Simulation summary

Crystal & System & Functional & Remark & Result \\
\hline
hydroxylated monoclinic ZrO2(-111), with 4.5 bridging OH per nm² & reaction O-H* + HfCp2Cl2 → O-Hf(C5H5)Cl2* + CpH (HfCp2Cl2 = dichlorobis(cyclopentadienyl)hafnium), 1.33 nm² cell, gas at 10 Pa & transition-state theory on optB88-vdW//r²SCAN+rVV10 & r2SCAN+rVV10 missed its lab check on sticking probabilities; a higher saddle may lie on the way; a lower path may exist; includes a rearrangement of the surface; other bonds change too & base-10 logarithm of the per-site net rate in s⁻¹ at 150 °C, assuming no competing reactions 2.1; base-10 logarithm of the per-site net rate in s⁻¹ at 250 °C, assuming no competing reactions 3.8; base-10 logarithm of the per-site net rate in s⁻¹ at 350 °C, assuming no competing reactions 3.6; base-10 logarithm of the per-site net rate in s⁻¹ at 450 °C, assuming no competing reactions 3.2 \\
native cobalt oxide, modelled as wurtzite CoO(0001) with 5.7 bridging OH/nm² & reaction [C4H9O3P]* + MoO2Cl2 → Cl* + [C4H9O3P]MoO2Cl* at a full inhibitor layer of butylphosphonic acid (bound by BuPO3H2 → PC4H10O3* + H*; 2.8 per nm²), less one molecule per cell,, 1.40 nm² cell, gas at 10 Pa & transition-state theory on HSE06-D3(BJ)//r²SCAN+rVV10 & not checked against measurements; other bonds change too; the product can fall back, so it assumes a further step that takes 1 s; with estimated vibrations & base-10 logarithm of the per-site net rate in s⁻¹ at 250 °C, assuming no competing reactions -0.5; base-10 logarithm of the per-site net rate in s⁻¹ at 400 °C, assuming no competing reactions -0.3; base-10 logarithm of the per-site net rate in s⁻¹ at 550 °C, assuming no competing reactions -1.1 \\
a-HfO₂ with an OH site density of 6.7 sites/nm² & reaction O-[C3H7Cl2Si]* + HfCl4 → O-HfCl3* + [C3H7Cl2Si]Cl* at a full inhibitor layer of trichloro(propyl)silane (bound by Si(nPr)Cl3 + H* → SiC3H7Cl2* + HCl; 2.5 per nm²), less one molecule per cell,, 1.19 nm² cell, gas at 10 Pa & transition-state theory on rev-vdW-DF2//r²SCAN+rVV10 & not checked against measurements; an unconfirmed saddle; one patch of a glass that a learned potential made; the product can fall back, so it assumes a further step that takes 1 s; with estimated vibrations & base-10 logarithm of the per-site net rate in s⁻¹ at 150 °C, assuming no competing reactions -13.9; base-10 logarithm of the per-site net rate in s⁻¹ at 250 °C, assuming no competing reactions -11.6; base-10 logarithm of the per-site net rate in s⁻¹ at 350 °C, assuming no competing reactions -11.7 \\
methylated amorphous SiO2 (a model of SiOCH), with 2.8 Si-CH3 and 1.4 OH per nm², carrying the product of O-H* + Mo(PhEt)2 → O-Mo(PhEt)(PhEt·H)* & reaction Mo(PhEt)(PhEt·H)* + H2 → MoH(PhEt)(PhEt·H)* + H* (with that H on an atom that held the fragment), 1.45 nm² cell, gas at 10 Pa & transition-state theory on ωB97M-V//r²SCAN+rVV10 & not checked against measurements; a by-product's leaving isn't counted; a lower path may exist; a product has no bond to the surface, and might desorb; one patch of a glass that a learned potential made; other bonds change too; the precursor's own reaction is doubtful; the product can fall back, so it assumes a further step that takes 1 s; the slab may have a lower form; with estimated vibrations & base-10 logarithm of the per-site net rate in s⁻¹ at 150 °C, assuming no competing reactions -13.5; base-10 logarithm of the per-site net rate in s⁻¹ at 250 °C, assuming no competing reactions -10.7; base-10 logarithm of the per-site net rate in s⁻¹ at 350 °C, assuming no competing reactions -10.6; base-10 logarithm of the per-site net rate in s⁻¹ at 450 °C, assuming no competing reactions -10.8 \\
clean (111) facet of Cu & reaction Ru(chd)(CO)3 → Ru(chd)(CO)2* + CO* (Ru(chd)(CO)3 = tricarbonyl(1,3-cyclohexadiene)ruthenium) at a full inhibitor layer of pyridine (bound by pyridine → C5H4N* + ½ H2; 4.7 per nm²), less one molecule per cell,, 1.48 nm² cell, gas at 10 Pa & transition-state theory on rev-vdW-DF2//r²SCAN+rVV10 & not checked against measurements; an unconfirmed saddle; the inhibitors move aside, over an unknown barrier; the product can fall back, so it assumes a further step that takes 1 s; with estimated vibrations & base-10 logarithm of the per-site net rate in s⁻¹ at 150 °C, assuming no competing reactions -29.4; base-10 logarithm of the per-site net rate in s⁻¹ at 250 °C, assuming no competing reactions -26.5; base-10 logarithm of the per-site net rate in s⁻¹ at 350 °C, assuming no competing reactions -24.6 \\
uncovered cubic TaN(100) in a distorted form & reaction MoCl5 → MoCl4* + Cl* at a full inhibitor layer of butylphosphonic acid (bound by BuPO3H2 → PC4H10O3* + ½ H2; 5.2 per nm²), 1.54 nm² cell, gas at 10 Pa & transition-state theory on optB88-vdW//r²SCAN+rVV10 & not checked against measurements; a structure isn't fully relaxed; each molecule is taken to wait as the bound ion; from a constrained structure, not a true saddle; its electronic state is in doubt; the adsorbed precursor is ionized, so this holds only at about one per cell; the final products' energy is unknown; the ideal slab's distortion is peculiar to this cell; with estimated vibrations & base-10 logarithm of the per-site net rate in s⁻¹ at 250 °C, assuming no competing reactions -44.8; base-10 logarithm of the per-site net rate in s⁻¹ at 400 °C, assuming no competing reactions -32.5; base-10 logarithm of the per-site net rate in s⁻¹ at 550 °C, assuming no competing reactions -26.1 \\
a-Al₂O₃ with an OH site density of 7.2 sites/nm² & reaction O-[C8H11O2Si]* + MoCl5 → O-MoCl4* + [C8H11O2Si]Cl at a full inhibitor layer of trimethoxy(phenyl)silane (bound by SiPh(OMe)3 + H* → SiC8H11O2* + CH4O; 1.8 per nm²), 1.11 nm² cell, gas at 10 Pa & transition-state theory on HSE06-D3(BJ)//r²SCAN+rVV10 & not checked against measurements; a product has no bond to the surface, and might desorb; an unconfirmed saddle; one patch of a glass that a learned potential made; other bonds change too; the separated products may be too high; the slab has a lower form; with estimated vibrations & base-10 logarithm of the per-site net rate in s⁻¹ at 250 °C, assuming no competing reactions -0.7; base-10 logarithm of the per-site net rate in s⁻¹ at 400 °C, assuming no competing reactions -0.8; base-10 logarithm of the per-site net rate in s⁻¹ at 550 °C, assuming no competing reactions -0.8 \\
bare Ru(10-10) & reaction Hf(NMe2)4 → C8H23HfN4* + H* (by C-H scission; Hf(NMe2)4 = tetrakis(dimethylamido)hafnium), 0.92 nm² cell, gas at 10 Pa & transition-state theory on r²SCAN+rVV10 & this method missed its lab check on sticking probabilities; crowded by its periodic images; its electronic state is in doubt; r2SCAN+rVV10's magnetism here may be an artefact & base-10 logarithm of the per-site net rate in s⁻¹ at 150 °C, assuming no competing reactions 4.1; base-10 logarithm of the per-site net rate in s⁻¹ at 250 °C, assuming no competing reactions 4.1; base-10 logarithm of the per-site net rate in s⁻¹ at 350 °C, assuming no competing reactions 4.0; base-10 logarithm of the per-site net rate in s⁻¹ at 450 °C, assuming no competing reactions 4.0 \\